Calculated properties

When CdHg2Se3 (C222) is calculated with GGA-PBEsol (remark: doubtful: it includes the strain energy of another functional's geometry), the formation energy is -0.31 eV per atom. We ran rev-vdW-DF2 on BeAu2SiC2 (P-6m2) and found that its formation energy is 0.69 eV per atom. When In4Te5O (Cm) is calculated with SevenNet-l3i5+D3(BJ) (machine-learned potential), the formation energy is -0.37 eV per atom. When CoCd2 (Fddd) is calculated with GGA-PBEsol, the formation energy is 0.18 eV per atom. We ran GGA-PBEsol on Mo3WO8 (P2/m) and found that its formation energy is -2.01 eV per atom. We ran WC on La2GeSiO7 (Cm) and found that its formation energy is -2.99 eV per atom. We ran GGA-PBEsol on Au10InBi (C2) and found that its formation energy is -0.04 eV per atom. We ran GGA-PBEsol on Ba3ZrSn2O9 (P4/mmm) and found that its formation energy is -2.71 eV per atom.